Computed values

## hexagonal TiCu2 (P6_3/mmc)
PET-OMat-S (machine-learned potential) results
Voigt–Reuss–Hill shear modulus: 48.67 GPa
polycrystalline Young's modulus (Hill): 129.0 GPa
c11: 195.3 GPa
c12: 88.65 GPa
c13: 85.46 GPa
c33: 197.6 GPa

## double perovskite Ba2HoNbO6, substitutional Rb on the Ba site, substitution level 1/8
r2SCAN results
computed width of the largest electronic gap close to EF: 2.490 eV
computed energy separation between the highest filled and lowest empty states: 0.000 eV